DFT results

According to r2SCAN meta-GGA, the strontium magnesium rhodium germanide SrMgRhGe₂ [I4̄m2] has a density of states at the Fermi level of 0.65 per eV per atom.

At the r2SCAN+rVV10 level, AuTeO4 [Cmmm] shows an unscreened plasma energy of the conduction electrons of 2.57 eV, a lowest bare plasma energy over all polarisations of 1.56 eV, a lowest volume plasmon energy E_p of 1.02 eV, an interband absorption edge of 0.98 eV, a photon-energy span of the clear window above the plasmon of 0.00 eV and a solar absorptance α_s (opaque) of 76 %.

At the r2SCAN+rVV10 level, C18H18ClNO [P-1] shows an abs(C_Q) for N of 3.12 MHz, a max. NQR freq. (N) of 2.83 MHz, a V_zz(Cl) of 34.6 ×10²¹ V/m², a η_Q(Cl) of 0.14, an abs(C_Q) for Cl of 68.4 MHz and a max. NQR freq. (Cl) of 34.3 MHz.

According to r2SCAN+rVV10, C6H4BaN2O5 [P-1] has a hull distance of 395 meV atom⁻¹, a cohesive energy of the solid of 5.22 eV per atom and a theoretical density of 2.62 g/cm^3.